Simulation summary

With GGA-PBE, we obtain for the (11$\bar{2}$0) GaAlNAs surface (R3m) (film thickness 5.3 Å) an E$_{surf}$ of 0.37 J/m2. With PET-OMat-S (machine-learned potential), we obtain for the (010) IrCu$_{2}$Al$_{3}$ surface (Cmmm) (film thickness 6.3 Å) an E$_{surf}$ of 1.15 J/m2. With GGA-PBEsol, we obtain for the (111) surface of vacancy-ordered double perovskite Cs2SnBr6 (Fm-3m) (18.7 Å film) an E$_{surf}$ of 0.06 J/m2. With GGA-PBE, we obtain for the (11-20) surface of Co2AlSi2 (P-3m1) (3.9 Å film) (remark: doubtful: it includes the strain energy of another functional's geometry) an E$_{surf}$ of 1.74 J/m2. With GGA-PBEsol, we obtain for the (0001) hcp palladium surface (film thickness 9.1 Å) an E$_{surf}$ of 1.59 J/m2. As measured, Pd (fcc, Fm-3m) has a mean surface energy of 2.1 J/m². With DFT-LDA, we obtain for the (100) TiCoSi surface (Pnma) (film thickness 6.1 Å) (remark: doubtful: it includes the strain energy of another functional's geometry) an E$_{surf}$ of 2.98 J/m2. Calculations on the (11$\bar{2}$0) ordered Ga$_{0.2}$Al$_{0.8}$As surface (R3m) (film thickness 6.1 Å) with GGA-PBE yield an E$_{surf}$ of 0.72 J/m2. With MACE-MPA-0 (machine-learned potential), we obtain for the (001) FeTi$_{2}$S$_{2}$Se$_{2}$ surface (C2/m) (film thickness 10.5 Å) an E$_{surf}$ of 0.99 J/m2. With AM05, we obtain for the (010) surface of InGaS3 (Cc) (6.7 Å film) (remark: doubtful: it includes the strain energy of another functional's geometry) an E$_{surf}$ of 0.36 J/m2. Calculations on the (11$\bar{2}$0) ordered Mg$_{0.5}$Cd$_{0.25}$Zn$_{0.25}$O surface (R3m) (film thickness 4.7 Å) with PBE+D3(BJ) (remark: doubtful: it includes the strain energy of another functional's geometry) yield an E$_{surf}$ of 2.04 J/m2. With GGA-PBEsol, we obtain for the (001) t-lanthanum orthoniobate surface (film thickness 8.6 Å) an E$_{surf}$ of 0.73 J/m2. With GGA-PBE, we obtain for the (010) BaPb surface (Cmcm) (film thickness 6.5 Å) an E$_{surf}$ of 0.23 J/m2.